{"compound": "Al(CH₃)₃F* → Al(CH₃)₃* + F* on Ru(0001)", "method": "optB88-vdW//rev-vdW-DF2", "remark": "the same calculation in rev-vdW-DF2 missed its lab check; a bond is so stretched that an adsorbate may be little more than its pieces; a pose with a barely broken bond is lower; only an estimate, as no saddle converged; the top lies below the separated reactants or products", "activation barrier relative to the adsorbed reactant [eV]": 1.19}
{"compound": "Mo(110): cyclo[CH₂CH₂CH₂CH₂CH₂CH₂]* → cyclo[CH₂CH₂CH₂CH₂CH₂CH]* + H*", "method": "rev-vdW-DF2", "remark": "this method missed its lab check", "activation barrier relative to the adsorbed reactant [eV]": 0.68, "apparent activation barrier, referenced to the gas-phase reactant [eV]": 0.05}
{"compound": "SiHCl* → SiCl* + H* on Ir(111)", "method": "rev-vdW-DF2", "remark": "this method missed its lab check; the saddle is mainly another motion than the bond's breaking", "activation barrier relative to the adsorbed reactant [eV]": 0.20}
{"compound": "H–O bond scission of OH* to H* + O* over the Si termination of tetragonal MoSi₂(112)", "method": "optB88-vdW//rev-vdW-DF2", "remark": "the same calculation in rev-vdW-DF2 missed its lab check; the surface itself rearranges", "activation barrier relative to the adsorbed reactant [eV]": 1.50}
{"compound": "surface reaction Al(CH₂CHCH₂)(C₂H₅)₂_ads → Al(C₂H₅)₂_ads + CH₂CHCH₂_ads at the Al/Co-terminated (110) surface of CoAl", "method": "RPBE//rev-vdW-DF2", "remark": "a bond is so stretched that an adsorbate may be little more than its pieces; the saddle has no imaginary mode on a rigid slab", "activation barrier relative to the adsorbed reactant [eV]": 0.14}
{"compound": "the reaction CH3CHCH2* → CH3CHCH* + H* on Co/Si-terminated CoSi2(110)", "method": "rev-vdW-DF2", "remark": "this method missed its lab check; the barrier may be too low, as DFT didn't follow the whole path", "activation barrier relative to the adsorbed reactant [eV]": 1.00, "apparent activation barrier, referenced to the gas-phase reactant [eV]": -0.36}
{"compound": "reaction Ti(N(CH3)2)2(Cp)* → Ti(N(CH3)2)2* + (Cp)* on Si-terminated C54-TiSi2(111)", "method": "r2SCAN+rVV10//rev-vdW-DF2", "remark": "the same calculation in rev-vdW-DF2 missed its lab check; the barrier may be too low, as DFT didn't follow the whole path; DFT didn't follow the whole path", "activation barrier relative to the adsorbed reactant [eV]": 1.40}